crystal, space group, functional, remark, mean electron mass [electron masses]
Sr2ZnPAs, Cmc21, EV93, doubtful, 0.24
Bi2GeSnTe5, R3m, LDA, doubtful: the gap is so narrow that the bands may be inverted, 0.19
BaI4Li2, C2/m, PBEsol, doubtful: two programs disagree under PBEsol, 0.66
Ca3MgSe4, Imm2, LDA, -, 0.26
B4PAsSb2, R3m, PBEsol, -, 0.32
CsZnInBr4Cl2, C2, PBEsol, -, 0.59
TaSbO5, P4/n, PBEsol, -, 0.52
Li2SbSe3TeY, Pm, PBEsol, -, 0.31
BaLu4O8Pb, Amm2, PBEsol, -, 0.69
BeCdGeS4, I-4, r²SCAN+D3(BJ), -, 0.25
Ba2PbS3, P-3m1, HSE06, -, 0.37
CaO8TeZr2, Cmmm, PBEsol, doubtful: two programs disagree under PBEsol, 0.69
Ba2MgSb2, Cmc21, r²SCAN, -, 0.36
AlN2Y, P3m1, MS2, -, 0.25
HgMg2S2Se, R3m, HISS+SOC, -, 0.18
HgMg3Se2Te2, P3m1, AM05, -, 0.11
NP5Rb2, Fmmm, PBEsol, doubtful, 0.55
S2TeY2, P-3m1, r²SCAN, -, 0.61
Ba2Ca2ZnCdS6, Amm2, PBEsol, -, 0.47
Pb5S3Se2, R-3m, optB88-vdW, doubtful, 0.15
C2O2RbS4Sc, P-1, PBEsol, -, 0.97
Cd2HgSTe2, C2, HSE06, -, 0.25
Li2Se3Si, Imm2, PBEsol, -, 0.39
AlN6Sc5, P2/m, r²SCAN, doubtful, 0.26